When rhombohedral Ti$_{8}$C$_{3}$N$_{4}$ [No. 166] is calculated with r2SCAN, the formation energy is -1.50 eV atom⁻¹.
We ran r2SCAN on orthorhombic NbHf$_{4}$Ge$_{4}$ [No. 62] and found that its formation energy is -0.77 eV atom⁻¹.
We ran r²SCANh on LaP2 [Cc] and found that its formation energy is -1.31 eV atom⁻¹.
When tetragonal Pt$_{12}$Th$_{3}$Sm [No. 123] is calculated with r2SCAN, the formation energy is -1.13 eV atom⁻¹.
We ran r2SCAN on Ag2CdSiSe3S [Pmn21] and found that its formation energy is -0.49 eV atom⁻¹.
When Pr3GaTe2 [Fddd] is calculated with r²SCAN+rVV10, the formation energy is -1.40 eV atom⁻¹.
When monoclinic TaGa$_{11}$La$_{6}$O$_{28}$ [No. 5] is calculated with r2SCAN, the formation energy is -2.75 eV atom⁻¹.
We ran r2SCAN on trigonal TiO$_{2}$ [No. 164] and found that its formation energy is -3.15 eV atom⁻¹. In experiments on TiO2 (phase not stated), the formation enthalpy is -939.7 kJ/mol (298.15 K).
When Bi2OSe2 [C2/m] is calculated with r²SCAN+rVV10, the formation energy is -0.72 eV atom⁻¹.
We ran r²SCAN+rVV10 on orthorhombic Dy$_{2}$TeSe$_{2}$ [No. 62] and found that its formation energy is -1.97 eV atom⁻¹.
When tetragonal Co$_{2}$Fe [No. 123] is calculated with r2SCAN, the formation energy is -0.14 eV atom⁻¹.
When rhombohedral IrKS$_{2}$ [No. 166] is calculated with r²SCAN+rVV10, the formation energy is -0.88 eV atom⁻¹.
When hexagonal Rh$_{6}$MgP$_{4}$ [No. 187] is calculated with r2SCAN, the formation energy is -0.81 eV atom⁻¹.
When CdCN2 [R-3m] is calculated with HSE06, the formation energy is 0.09 eV atom⁻¹.
We ran vdW-DF-cx on triclinic SbAs$_{3}$Se$_{6}$ [No. 2] and found that its formation energy is -0.12 eV atom⁻¹.
We ran r²SCANh on BiZrO4 [P-1] and found that its formation energy is -2.37 eV atom⁻¹.
We ran r2SCAN on monoclinic BaAgS$_{2}$O$_{8}$ [No. 12] and found that its formation energy is -1.71 eV atom⁻¹.
When Sr5Ni2Sb [I4/mcm] is calculated with r2SCAN, the formation energy is -0.33 eV atom⁻¹.
When tetragonal Pt$_{2}$Sc$_{5}$Sb [No. 140] is calculated with r2SCAN, the formation energy is -1.04 eV atom⁻¹.
When hexagonal Ir$_{3}$ScB$_{2}$ [No. 189] is calculated with r2SCAN, the formation energy is -0.69 eV atom⁻¹.
We ran vdW-DF3-opt2 on hexagonal ZnCuBa$_{2}$ [No. 194] and found that its formation energy is -0.16 eV atom⁻¹.
When monoclinic In$_{3}$CuCa$_{2}$ [No. 8] is calculated with r2SCAN, the formation energy is -0.46 eV atom⁻¹.
When In2SbTe [P4/mmm] is calculated with r²SCAN+rVV10, the formation energy is -0.25 eV atom⁻¹.
We ran r2SCAN on ZrVP [Pnma] and found that its formation energy is -1.22 eV atom⁻¹.
We ran r²SCAN+U on gamma-CoV2O6 [P-1] and found that its formation energy is -2.12 eV atom⁻¹.
We ran r²SCAN+rVV10 on LiNbO3-type ZnGeO$_{3}$ [No. 161] and found that its formation energy is -1.76 eV atom⁻¹.
When hexagonal AgI [No. 186] is calculated with r²SCAN+rVV10, the formation energy is -0.27 eV atom⁻¹. As measured, AgI (hexagonal, P63mc) has a formation enthalpy of -62 kJ/mol (298 K).
We ran r2SCAN on trigonal AgRu$_{5}$Sc$_{6}$ [No. 164] and found that its formation energy is -0.55 eV atom⁻¹.
When monoclinic CaSr$_{5}$O$_{6}$ [No. 12] is calculated with r2SCAN, the formation energy is -3.01 eV atom⁻¹.
When monoclinic Ti$_{2}$PbO$_{5}$ [No. 5] is calculated with r2SCAN, the formation energy is -2.83 eV atom⁻¹.
We ran r2SCAN on tetragonal Ni$_{5}$MnAs [No. 123] and found that its formation energy is -0.18 eV atom⁻¹.
When orthorhombic Sn$_{3}$Ti$_{2}$O$_{10}$ [No. 65] is calculated with r2SCAN, the formation energy is -2.43 eV atom⁻¹.